Calculated properties

[RPBE] Σ5 (430)/(100) asymmetric tilt grain boundary with a [001] tilt axis in FCC Ir (remark: not checked against measurements): work of separation, W_sep = 3.74 J m-2
[PBEsol ΔSCF on r2SCAN+rVV10 geometries] amorphous Al2O3 with 7.2 F per nm², surface F atom (bonded to Al; 1.5 Å below the surface's top heavy atom) (remark: its lab check passed, but had no case like this; one small patch, and a learned potential made the glass; the surface is metastable, as it has a lower form): F 1s core ionization energy (vacuum-level reference, calibrated using one measured peak) = 691.80 eV
[r2SCAN+rVV10] otherwise hydrogen-covered silicon (110) surface, reaction SiH2(g) → SiH2* (addition to dangling bonds; the Si atom bridges the two sites) at two bonded surface atoms (bare Ge and bare Ge), in-plane supercell area 1.25 nm² (remark: this method missed its lab check on barriers; no saddle was found): activation energy from the start of the reaction path = 0.00 eV
[LAK ΔSCF on r2SCAN geometries] amorphous Ga2O3, O atom (neighbours Ga at 1.84 Å (which has 5 O), Ga at 1.86 Å (4 O), Ga at 1.88 Å (5 O); 2.57 Å from the defect) at interstitial H (charge -1; as H on metal; nearest metals Ga at 1.6 Å, Ga at 2.8 Å, Ga at 2.9 Å, Ga at 3.0 Å and Ga at 3.2 Å) (remark: not checked against measurements; a learned potential made the glass; usually not the lowest form at this charge; without the cell's charged background, about 0.2 eV higher per unit of positive charge): XPS chemical shift ΔEb of the O 1s level relative to its mean in the defect-free film = -0.34 eV